HSE06 gives a vacancy on an O site in a stack of amorphous Al2O3 with TiN(001) electrodes on both sides (3-fold Al-coordinated site in a-Al2O3, 8.7 Å from the electrode's outermost plane at interface 2, 8.6×10¹³ cm⁻²) (remark: one site in one model; not checked against measurements) a scavenging energy to move this site's O into the electrode (negative if favourable) (on an inner site of the electrode's N, which is pushed towards the interface or into it) of 6.16 eV.